Formula; Case; Functional; Remark; Result
porous organosilicate glass (SiCOH) with a CH3:Si ratio of 2:3 (Si27C18O45H54 model); one CO2 molecule, at rest in the lowest-energy site of one cell, centered 2.83 Å from the nearest atom of the pristine glass, shortest contact O–H 2.72 Å; r2SCAN+rVV10; the glass is a bond-switching model; "harmonic wavenumber ν̃ of the highest-frequency guest mode in a rigid glass matrix 2410 cm-1; 2nd largest harmonic wavenumber of the guest species with the host immobilized 1350 cm-1; ω_harm of the guest (3rd highest mode, fixed host) 640 cm-1; 4th highest guest harmonic frequency in the frozen-host approximation 630 cm-1; 5th highest guest harmonic frequency in the frozen-host approximation 110 cm-1; 6th highest guest harmonic frequency in the frozen-host approximation 90 cm-1"
a-SiO2; one H2 molecule, at the TS, bottleneck of one cell, ring = 6 Si + 6 O, d(bottleneck center–nearest atom) = 2.3 Å in the unperturbed host, guest–host d_min = 2.42 Å for H···O; r2SCAN+rVV10; a learned potential made the glass; "harmonic wavenumber ν̃ of the highest-frequency guest mode in a rigid glass matrix 4460 cm-1; 2nd largest harmonic wavenumber of the guest species with the host immobilized 650 cm-1; ω_harm of the guest (3rd highest mode, fixed host) 570 cm-1; 4th highest guest harmonic frequency in the frozen-host approximation 430 cm-1; 5th highest guest harmonic frequency in the frozen-host approximation 270 cm-1"